- Ti2Ge (P31m, #157), point defect Si(Ge) (site 1 of 2), substituted fraction x = 1/9: r2SCAN meta-GGA unit cell dimension a 6.915 angstrom, c 3.517 angstrom, average distance from the dopant site to its 9 nearest neighbors 2.575 angstrom, relative change in volume per atom -0.399 %
- SrRh2Sn2 (P4/nmm, #129): r2SCAN meta-GGA mean density of states in a window of roughly ±0.2 eV centred on EF 0.515 states/eV per atom
- Zr3Hf3GeSi2 (P-62m, #189): HSE06 hybrid DFT (remark: doubtful: it includes the strain energy of another functional's geometry) E_form -0.79 eV per atom
- La5SnTe4 (I4/m, #87), point defect Lu(La) (next to 1 Sn and 5 Te), substituted fraction x = 1/15: r2SCAN meta-GGA unit cell dimension a 10.28 angstrom, c 6.486 angstrom, average distance from the dopant site to its 6 nearest neighbors 3.112 angstrom, relative change in volume per atom -1.353 %
- ZrMoO4 (I4_1/amd, #141): HSE06 hybrid DFT unit cell dimension a 4.987 angstrom, c 9.973 angstrom, calculated density 6.727 g/cc, average nearest-neighbor distance 2.146 angstrom, minimum nearest-neighbour distance 2.139 angstrom
- ordered In0.2Ga0.2Al0.6P (Imm2, #44): optB88-vdW (remark: doubtful) electron band mass 0.27 m_e
- SrZnGa (Imm2, #44), (100) surface plane, film 6.9 angstroms in thickness: HSE06 hybrid DFT mean density of states in a window of roughly ±0.2 eV centred on EF 0.601 states/eV per atom
- LiAgAl2Se4 (I-42m, #121): mBJ theoretical widest gap in the density of states around EF 2.478 eV, theoretical energy separation between the highest filled and lowest empty states 2.478 eV
- WRh, (110) thin film, roughly 8 Å in thickness, a {100} face of the cubic parent, outermost rhodium substituted with cobalt: r2SCAN meta-GGA (remark: doubtful) work function φ 4.26 eV
- BaAu2GeSn (P4/nmm, #129), neutral point defect v(Ba), supercell size: 30 atoms: r2SCAN meta-GGA avg. 1NN radial relaxation around the defect (+ outward, − inward) -0.038 angstrom, displacement d_max of the most displaced host atom 0.106 angstrom
- ordered GaTe0.125Se0.875 (P1, #1), point defect Cl(Se) (site 3 of 7), substituted fraction x = 1/14: HSE06+D3(BJ) (remark: doubtful) total magnetization of the cell 0.000 μ_B, maximum site-projected spin moment 0.000 μ_B
- Ca2Ni3P4 (P-4m2, #115), point defect Pt(Ni) (site 1 of 3), substituted fraction x = 1/12: PET-OMat-S (machine-learned potential) substitution energy 0.22 eV
- Ta2O5 (Pmmn, #59), point defect Ge(O) (site 1 of 3), 2.5% Ge doping: r2SCAN meta-GGA unit cell dimension a 3.824 angstrom, length of lattice vector b 13.26 angstrom, c 3.875 angstrom, average distance from the dopant site to its 2 nearest neighbors 2.386 angstrom, relative change in volume per atom 1.589 %
- Na3Ba3SbBi2 (P31m), Rb substituting for Ba, 1 in 9: HSE06 hybrid DFT theoretical widest gap in the density of states around EF 1.132 eV, theoretical energy separation between the highest filled and lowest empty states 0.000 eV
- Hf2ZrSnSe8 (P2/m, #10): rVV10 mean density of states in a window of roughly ±0.4 eV centred on EF 0.227 states/eV per atom
- Ag3Pd3InSb (Imm2, #44): r2SCAN meta-GGA (remark: doubtful: the cell and its end members may not have kept one structure) mixing energy relative to Ag6InSb and Pd6InSb in the I4/mmm structure -66.12 meV/atom